Calculated properties

compound	case	method	remark	result
thermal ALD of Ni2Al3 on Al-terminated Ni2Al3(10-11) from Ni(EtCp)2, then Al(C2H5)3	doses: 10 Pa for 2 s then 100 Pa for 10 s, with 5 s purges	a mean-field microkinetic model on rev-vdW-DF2 (worse than guessing on published processes)	this model missed its lab check; the model has no sink for the precursor's carbon, so any that stays limits growth; the cycles deposit an excess of the co-reactant's metal, with solid C favoured; the co-reactant alone keeps depositing its own metal; not yet steady	net Al deposition per ALD cycle at 300 °C 14 atoms/nm²; net Ni deposition per ALD cycle at 300 °C 0.00 atoms/nm²; net Al deposition per ALD cycle at 400 °C 14 atoms/nm²; net Ni deposition per ALD cycle at 400 °C 0.00 atoms/nm²
thermal ALD of ZrAl3 on Al-terminated D023-ZrAl3(110) from Zr(N(CH3)2)4, then AlCl3, then H2	doses: 10 Pa for 2 s then 100 Pa for 10 s then 100 Pa for 10 s, with 5 s purges	a mean-field microkinetic model on RPBE//rev-vdW-DF2 (worse than guessing on published processes)	this model missed its lab check; growth from the precursor alone may be false; the model has no sink for the precursor's carbon, so any that stays limits growth; some by-products' volatility is assumed; saturation is unsure, as dense layers rebuild the surface; etching; that may be false, as this functional puts deposition too far uphill; the amount may depend on the film's assumed reach; etching may be this functional's error	net Al deposition per ALD cycle at 300 °C -11 atoms/nm²; net Zr deposition per ALD cycle at 300 °C -3.8 atoms/nm²; net Al deposition per ALD cycle at 400 °C -11 atoms/nm²; net Zr deposition per ALD cycle at 400 °C -3.8 atoms/nm²
thermal atomic layer deposition of RuAl from Ru(CO)5 followed by AlH(CH3)2 on the mixed Al/Ru-terminated RuAl(110) surface	doses: 10 Pa for 2 s then 100 Pa for 10 s, with 5 s purges	a mean-field microkinetic model on RPBE//rev-vdW-DF2 (worse than guessing on published processes)	this model missed its lab check; growth from the precursor alone may be false; the model has no sink for the precursor's carbon, so any that stays limits growth; saturation is unsure, as dense layers rebuild the surface; no growth of RuAl, with solid C favoured; that may be false, as this functional puts deposition too far uphill	net Al deposition per ALD cycle at 200 °C 0.00 atoms/nm²; net Ru deposition per ALD cycle at 200 °C 0.00 atoms/nm²; net Al deposition per ALD cycle at 300 °C 0.0060 atoms/nm²; net Ru deposition per ALD cycle at 300 °C 0.00 atoms/nm²; net Al deposition per ALD cycle at 400 °C 0.00 atoms/nm²; net Ru deposition per ALD cycle at 400 °C 0.00 atoms/nm²
NiAl film grown by thermal ALD from successive Ni(CH2CHCH2)2, Al(CH3)2Cl and H2 exposures, in that order, on Al-terminated NiAl(100)	doses: 10 Pa for 2 s then 100 Pa for 10 s then 100 Pa for 10 s, with 5 s purges	a mean-field microkinetic model on rev-vdW-DF2 (worse than guessing on published processes)	this model missed its lab check; growth from the precursor alone may be false; the model has no sink for the precursor's carbon, so any that stays limits growth; no growth of NiAl, with solid C favoured; that may be false, as this functional puts deposition too far uphill; not yet steady	net Al deposition per ALD cycle at 200 °C 0.00 atoms/nm²; net Ni deposition per ALD cycle at 200 °C 0.00 atoms/nm²